According to r2SCAN+rVV10, hydroxylated bixbyite In<sub>2</sub>O<sub>3</sub>(111) (3.4 bridging OH/nm²) after adsorption of 1.1 HCl/nm² (A = 1.78 nm² per surface cell) (remark: a rebuilt layer, which a real surface needn't reach; from a provisional projection) has a mean ICOHP for Cl-In pairs where the added Cl binds to 1 In of -4.11 eV and a mean Cl-In bond order (ICOBI) for added Cl bonded to 1 In of 0.54.